CrWB2 (I41md) | r2SCAN | density: 11.42 g/cm³ | mean distance to the nearest neighbour: 2.034 Å | mean distance from Cr to its 7 nearest neighbours: 2.259 Å | mean distance from W to its 7 nearest neighbours: 2.289 Å
ordered In0.5Ga0.5Te0.5S2.5 (P1, No. 1) | r2SCAN | density: 3.535 g/cm³ | mean distance to the nearest neighbour: 2.307 Å | lattice constant b: 6.691 Å | mean distance from In to its 4 nearest neighbours: 2.501 Å
Sc5Sb3AsS (Imm2) | r2SCAN | density: 5.027 g/cm³ | mean distance to the nearest neighbour: 2.796 Å | lattice constant a: 3.990 Å | lattice constant b: 5.721 Å | lattice constant c: 20.17 Å | mean distance from As to its 6 nearest neighbours: 2.787 Å
Zn4Ga6AlIn5 (C2/m) | PBEsol | density: 6.921 g/cm³ | mean distance to the nearest neighbour: 2.877 Å | lattice constant a: 6.079 Å | lattice constant b: 16.64 Å | lattice constant c: 6.091 Å | β of the conventional cell: 93.92 °
Ag1 Ga1 Hg2 Se4 (Ama2, No. 40) | r2SCAN | density: 6.823 g/cm³ | mean distance to the nearest neighbour: 2.501 Å | lattice constant a: 8.481 Å | lattice constant b: 8.506 Å | lattice constant c: 12.07 Å | mean distance from Ga to its 4 nearest neighbours: 2.432 Å
ordered BeZn0.5Cd0.5S0.5Te1.5 (C2, No. 5) | HSE06 | density: 5.162 g/cm³ | mean distance to the nearest neighbour: 2.460 Å | lattice constant a: 8.126 Å | lattice constant b: 23.51 Å | lattice constant c: 5.779 Å | β of the conventional cell: 134.6 °
Hf1 Se5 Te1 V1 Zr1 (P1, No. 1) | r2SCAN+D3(BJ) | density: 6.287 g/cm³ | mean distance to the nearest neighbour: 2.600 Å | lattice constant a: 6.394 Å | lattice constant b: 6.395 Å | lattice constant c: 7.259 Å | mean distance from Te to its 3 nearest neighbours: 2.845 Å
Ag1 Au7 Bi2 In4 Sb2 (Cm, No. 8) | r2SCAN | density: 12.02 g/cm³ | mean distance to the nearest neighbour: 2.846 Å | lattice constant a: 10.84 Å | lattice constant b: 4.002 Å | lattice constant c: 16.61 Å | β of the conventional cell: 90.12 °